Calculations on Pb2SiGe3 [Cm] with r²SCAN yield a softest optical mode frequency at q = 0 (negative if unstable) of 41.35 cm-1. Calculations on Cs2LiAlCl6 [Fm-3m] (at 1 GPa) with r2SCAN+D4 yield a softest optical mode frequency at q = 0 (negative if unstable) of 66.35 cm-1, an average electronic part of the relative permittivity of 2.958, a long-wavelength refractive index n∞ averaged over polarisation directions of 1.720 and a double refraction (ne − no) of 0.000. Calculations on ScSiTe3 [P-31m, trigonal] with PET-OMat-S+D3(BJ) (machine-learned potential) yield a softest optical mode frequency at q = 0 (negative if unstable) of 55.56 cm-1. Calculations on Nb3IrPt2 [P4/mmm] with PET-OMat-S (machine-learned potential) yield a softest optical mode frequency at q = 0 (negative if unstable) of 69.31 cm-1. With PBEsol, we obtain for YbNi4Cd [F-43m] (-2% biaxial strain in the (111) plane) a softest optical mode frequency at q = 0 (negative if unstable) of 128.3 cm-1. With PET-OMat-S (machine-learned potential), we obtain for SrAgSi [P63/mmc] (on the lattice of SrCuSi) a softest optical mode frequency at q = 0 (negative if unstable) of 72.03 cm-1. With PBEsol, we obtain for As2BaMg2 [Fddd, orthorhombic] a softest optical mode frequency at q = 0 (negative if unstable) of 37.67 cm-1, a κl,avg (300 K) of 1.195 W/m·K and a directionally averaged lattice thermal conductivity at room temperature without isotope scattering of 1.204 W/m·K. Calculations on Al4AsInP4 [R3m, rhombohedral] with PBEsol yield a softest optical mode frequency at q = 0 (negative if unstable) of 48.05 cm-1. Calculations on MAX-phase CGaMo2 with r²SCAN yield a softest optical mode frequency at q = 0 (negative if unstable) of 80.58 cm-1. With PBEsol, we obtain for BrFK2 [R-3m, rhombohedral] a softest optical mode frequency at q = 0 (negative if unstable) of 97.30 cm-1. With r²SCAN, we obtain for Al2InN3 [P3m1, trigonal] (under 3 GPa) a softest optical mode frequency at q = 0 (negative if unstable) of 110.3 cm-1, a κl,avg (300 K) of 91.47 W/m·K, an in-plane (⊥ c) lattice thermal conductivity at room temperature of 113.0 W/m·K, a c-axis phonon thermal conductivity κph at room temperature of 48.30 W/m·K and a directionally averaged lattice thermal conductivity at room temperature without isotope scattering of 92.07 W/m·K. Calculations on GePb3Sn4 [Pmm2, orthorhombic] with PET-OMat-S (machine-learned potential) yield a softest optical mode frequency at q = 0 (negative if unstable) of 12.98 cm-1.